DFT results

| compound | case | functional | remark | log10 of the gas pressure in bar (25 °C) | log10 of the gas pressure in bar (100 °C) | log10 of the gas pressure in bar (400 °C) |
|---|---|---|---|---|---|---|
| one nitrogen atom introduced into the amorphous WN structure | mean over cells, most stable site half filled in equilibrium with ideal N2 gas | PBEsol on rescaled r²SCAN geometries | not checked against measurements; a cell of the glass isn't fully settled; a learned potential made the glass | -15.7 | -10.6 | -1.8 |